First-principles data

Compound  Symmetry  System  Method  Remark  Surface energy σ [J/m2]  experiment
(010)-oriented ZnCaF₄ surface  #65  3.5 Å thin film  PET-MAD-S 1.6 (machine-learned potential)  -  0.77  -
CaPd2As2  I4/mmm  (100) surface, 4.3 Å film  DFT-LDA  doubtful: it includes the strain energy of another functional's geometry  0.91  -
CuPt-ordered GaAlAs2  R3m  (11-20) surface, 16.0 Å film  BLYP  doubtful: it includes the strain energy of another functional's geometry  0.55  -
(100)-oriented V₂Nb₃TaC₆ surface  #12  9.2 Å thin film  GGA-PBEsol  -  3.25  -
In2AlGaP4  Cm  (010) surface, 4.0 Å film  GGA-PBE  -  0.53  -
(110)-oriented AlZnIr₄B₄ surface  #12  5.7 Å thin film  GGA-PBEsol  -  2.58  -
(100)-oriented TiWO₄ surface  #119  3.9 Å thin film  GGA-PBEsol  -  0.92  -
(111)-oriented bcc iron surface  #229  8.9 Å thin film  GGA-PBEsol  -  3.21  Fe (δ, Im-3m): mean surface energy = 2.22 J/m² (high temperature, near melting point)
CdHgTe2  P3m1  (11-20) surface, 6.9 Å film  SevenNet-l3i5 (machine-learned potential)  -  0.11  -
(0001)-oriented dhcp gold surface  -  7.2 Å thin film  MACE-MPA-0 (machine-learned potential)  -  0.67  Au (fcc, Fm-3m): mean surface energy = 1.4 J/m²
(110)-oriented LiAsSe₂ surface  #12  21.6 Å thin film  PBE+D3  doubtful: it includes the strain energy of another functional's geometry  0.26  -
(001)-oriented scheelite-type bismuth(III) arsenate surface  -  11.6 Å thin film  BLYP  doubtful: it includes the strain energy of another functional's geometry  0.27  -
L10 CuNi  P4/mmm  (110) surface, 5.2 Å film  MEAM (force field)  -  1.58  -
rock-salt ZrN  Fm-3m  (001) surface, 11.4 Å film  GGA-PBE  doubtful: it includes the strain energy of another functional's geometry  1.33  -
(11-20)-oriented nickel trialuminide surface  #166  4.2 Å thin film  GGA-PBEsol  -  1.49  -
(001)-oriented palladium surface  -  11.6 Å thin film  PW91  doubtful: it includes the strain energy of another functional's geometry  1.48  Pd (fcc, Fm-3m): mean surface energy = 2.1 J/m²
(100)-oriented ReNbSi₄ surface  #12  4.0 Å thin film  GGA-PBEsol  doubtful: it includes the strain energy of another functional's geometry  2.42  -
(010)-oriented cubic palladium diselenide surface  -  6.3 Å thin film  PET-OMAD-S (machine-learned potential)  -  0.30  -
(100)-oriented Zn₅S₃Se₂ surface  #5  17.3 Å thin film  GGA-PBEsol  -  0.90  -
pyrite-type NiS2  Pa-3  (001) surface, 11.0 Å film  PET-OMat-S (machine-learned potential)  -  0.23  -
(110)-oriented CsCl-type AlIr surface  -  10.5 Å thin film  DFT-LDA  -  2.18  -
GaAlNAs  P3m1  (11-20) surface, 7.1 Å film  GGA-PBE  -  -0.05  -
(010)-oriented BiAgS surface  #62  4.4 Å thin film  vdW-DF  doubtful: it includes the strain energy of another functional's geometry  0.32  -
(11-20)-oriented TaYC₂ surface  #166  8.1 Å thin film  RPBE  doubtful: it includes the strain energy of another functional's geometry  2.22  -
(110)-oriented NaCl-type tin monoselenide surface  -  14.9 Å thin film  GGA-PBE  doubtful: it includes the strain energy of another functional's geometry  0.40  -
Ag2CuSn  P21/m  (100) surface, 9.8 Å film  r2SCAN+SOC  doubtful: it includes the strain energy of another functional's geometry  0.67  -
(110)-oriented AlGaAu surface  #99  8.6 Å thin film  MACE-MPA-0 (machine-learned potential)  -  0.57  -
(100)-oriented tetragonal zirconium dioxide surface  -  3.6 Å thin film  GGA-PBE  doubtful: it includes the strain energy of another functional's geometry  0.83  ZrO2 (tetragonal, P42/nmc): mean surface energy = 0.9 J/m² (nanostructure, surface enthalpy, nanocrystalline samples, area from XRD crystallite size, oxide melt solution calorimetry)
low quartz (silicon dioxide)  -  (0001) slab, 9.1 Å thin film  GGA-PBE  -  2.21  SiO2 (quartz, P3121): mean surface energy = 0.78 J/m² (powder)
(010)-oriented Ca₄PAsI₂ surface  #12  6.5 Å thin film  PET-MAD-S 1.6 (machine-learned potential)  -  0.80  -
(010)-oriented GaInN₂ surface  #8  5.0 Å thin film  PW91  doubtful: it includes the strain energy of another functional's geometry  1.47  -
(110)-oriented half-Heusler CoTaSb surface  -  4.2 Å thin film  PET-OMat-S (machine-learned potential)  -  1.16  -